Simulation summary

Q: What does r2SCAN on r2SCAN+rVV10 geometries give for a surface Ir atom (bonded to H and 9 Ir, and to C of the adsorbate; level with the adsorbate-free surface's top heavy atom) beside intact adsorbed CoCp2 on bare Ir(111) (coverage 0.98 per nm²) (remark: partly dissociated, with a bond stretched by over 18%)?
A: The Ir Bader charge (ground state) is -0.01 e and the Bader charge of Ir with the core hole (hole charge included) is -0.16 e.